DFT results

We ran ωB97X-D3(BJ) on the transition state of the gas-phase oxygen transfer Ir(CH2CHCH2)(CO)2 + N2O → IrO(CH2CHCH2)(CO)2 + N2 (singlet path, step 2 of 2) and found that its scissile N–O bond distance is 1.63 Å, its MBO(N–O) for the bond broken during the reaction is 0.55, its Ir–O separation for the bond created by the reaction is 2.26 Å and its Ir-O Mayer bond order (bond formed by the reaction) is 0.50.